{"formula": "Sr2ThLi2S5", "sg": "C2/m", "xc": "r2SCAN", "electron band mass [m₀]": 0.61}
{"formula": "CuNa5SbAs", "sg": "No. 160", "xc": "r2SCAN", "electron band mass [m₀]": 0.54}
{"formula": "Rb2CaCd2Te4", "sg": "C2/m", "xc": "HSE06", "electron band mass [m₀]": 0.23}
{"formula": "K4HCl2Br", "sg": "No. 10", "xc": "PBEsol", "remark": "doubtful", "electron band mass [m₀]": 0.91}
{"formula": "Li3AsSe3S", "sg": "No. 8", "xc": "PBEsol", "electron band mass [m₀]": 0.89}
{"formula": "SnSrNa2Br6", "sg": "No. 146", "xc": "r2SCAN", "electron band mass [m₀]": 1.26}
{"formula": "CdMgSeTe", "sg": "No. 160", "xc": "LDA", "electron band mass [m₀]": 0.10}
{"formula": "CaSn2Se3", "sg": "P-3m1", "xc": "PBEsol", "electron band mass [m₀]": 0.15}
{"formula": "Cs3KAg2P2", "sg": "Pm", "xc": "HSE06", "electron band mass [m₀]": 0.40}
{"formula": "Be2Na2SbAs", "sg": "No. 164", "case": "2 + 2 superlattice", "xc": "PBEsol", "electron band mass [m₀]": 0.55}
{"formula": "Y3LaTe4F4", "sg": "No. 10", "xc": "PBEsol", "remark": "doubtful: the gap is so narrow that the bands may be inverted", "electron band mass [m₀]": 0.34}
{"formula": "ZrSi3C4", "sg": "P-4m2", "xc": "GLLB-SC", "electron band mass [m₀]": 0.40}
{"formula": "AlGa3InN5", "sg": "No. 160", "xc": "AK13", "electron band mass [m₀]": 0.22}
{"formula": "Hg3Al3Sb3SO2", "sg": "Cm", "xc": "HSE06", "electron band mass [m₀]": 0.26}
{"formula": "ZnMgSeTe", "sg": "No. 9", "xc": "PBEsol", "electron band mass [m₀]": 0.13}
{"formula": "VGaBa2O6", "sg": "No. 225", "xc": "AK13", "electron band mass [m₀]": 2.22}